Simulation summary

CuNiRu<sub>2</sub> (R-3m, #166) was studied in PBEsol, where its atomic volume equals 12.3 Å³ per atom.
Within r2SCAN, BaCaS<sub>4</sub>Si (P2<sub>1</sub>/m, #11) is found to have an atomic volume of 25.0 Å³ per atom.
B2Al2NAs3 (C2) was studied in HSE06, where its atomic volume equals 14.7 Å³ per atom.
Within vdW-DF-cx, Y2AgSn (Fm-3m) is found to have an atomic volume of 24.4 Å³ per atom.